According to r2SCAN+rVV10, monoclinic Ga$_2$InLaO$_6$ [C2/c] has a formation energy per atom of -2.53 eV per atom.

According to r2SCAN+rVV10, SbSe2 [C2/m] has a formation energy per atom of -0.22 eV per atom.